Simulation summary

Compound  Space group  System  Theory  Remark  Result
alpha-quartz silica  #154  boron atom occupying a silicon lattice site paired with the sodium interstitial, charge +1, C1 symmetry, local vibrational mode: the 3rd highest of 4, in a phonon gap  RPBE at r²SCAN's lattice  its lab check passed, but had no case like this  vibrational frequency in the harmonic approximation 888 cm-1
Si(001)-2×1 with all other surface sites capped by H  -  band of the bend of H bonded to Ge and Si (mixed with the bend of GeH bonded to two Si; the lower in wavenumber of 2 such; one mode per cell) at the reacting site after the step Cl* + H* → HCl(g) (with both atoms from the first of two neighbouring top atoms that aren't dimerised (SiH-Cl and GeH-H); each site atom also has an outer H), supercell cross-section 2.4 nm²  r²SCAN+rVV10  the product may have lower forms  vibrational frequency in the harmonic approximation 601 cm-1; harmonic frequency with H replaced by D 429 cm-1
β-Si3N4(0001) (NH2: 6.0 nm⁻², NH: 6.0 nm⁻²)  -  band of the C-H stretch of CH3 bonded to N (the lower in wavenumber of 2 such; 2 modes per cell) at the reacting site after the step N-H* + SiMe3(NMe2) → N-SiMe2(NMe2)* + CH4, supercell cross-section 1.5 nm²  rev-vdW-DF2  such values missed their lab check in r2SCAN+rVV10; the product may have lower forms  intensity-weighted harmonic frequency ΣI_iω_i/ΣI_i 2841 cm-1
monoclinic hafnia  #14  silicon atom occupying a hafnium lattice site paired with the nitrogen interstitial, charge +1, C1 symmetry, local vibrational mode: the 2nd highest of 4, mainly a stretch of O-Si  PBEsol at r²SCAN's lattice  its lab check passed, but had no case like this  vibrational frequency in the harmonic approximation 944 cm-1
4H-silicon carbide  #186  aluminum atom occupying a silicon lattice site paired with the oxygen interstitial, 4H polytype, charge -1, Cs symmetry, local vibrational mode: the only one, an asymmetric C-O-Si stretch  RPBE at r²SCAN's lattice  -  vibrational frequency in the harmonic approximation 1217 cm-1